[DFT (PBEsol)] TaCuO3 [R-3, No. 148]: directional harmonic mean hole mass ⟨1/mh*⟩⁻¹ = 3.814 m_0
[HLE17] BaSr2BN3 [P4/mmm, No. 123] (remark: doubtful): directional harmonic mean hole mass ⟨1/mh*⟩⁻¹ = 0.924 m_0
[optB86b-vdW] Ca2LaTaSe6 [R-3]: directional harmonic mean hole mass ⟨1/mh*⟩⁻¹ = 0.314 m_0
[DFT (PBEsol)] PbBaSO6 [P312, No. 149] (remark: doubtful): directional harmonic mean hole mass ⟨1/mh*⟩⁻¹ = 4.159 m_0
[DFT-LDA] LiNa3Cl3Br [P4/mmm, No. 123]: directional harmonic mean hole mass ⟨1/mh*⟩⁻¹ = 1.144 m_0
[r²SCAN+D3(BJ)] TaTl2KSe4 [I-42m, No. 121]: directional harmonic mean hole mass ⟨1/mh*⟩⁻¹ = 0.566 m_0
[DFT (PBEsol)] IrTiP [F-43m, No. 216]: directional harmonic mean hole mass ⟨1/mh*⟩⁻¹ = 0.500 m_0, Voigt–Reuss–Hill shear modulus = 71.24 GPa, Young's modulus (Voigt–Reuss–Hill average) = 191.4 GPa, elastic tensor component C11 = 267.6 GPa, elastic tensor component C12 = 170.8 GPa
[OFR2] trirutile zinc tantalate: directional harmonic mean hole mass ⟨1/mh*⟩⁻¹ = 1.915 m_0